## α-quartz SiO2 in P3221, C on O's site next to S on O's site
HSE06 results
magnetic moment (q = +1): 1 μB
magnetic moment (q = 0): 0 μB

## 3C-GaP, phosphorus vacancy defect neighboring a hydrogen interstitial defect
HSE06 results
remark: v_P–H_i(-2) can rearrange into a lower defect; v_P–H_i can rearrange into a lower defect
magnetic moment (q = -2): 0 μB

## wurtzite OZn, copper on the zinc site neighboring sodium on the zinc site
HSE06 results
magnetic moment (q = 0): 2 μB
magnetic moment (q = -1): 1 μB

## alpha-Al2O3 in R-3c, Y on Al's site next to Zn on Al's site
HSE06 results
magnetic moment (q = +1): 2 μB
magnetic moment (q = 0): 1 μB
magnetic moment (q = -1): 0 μB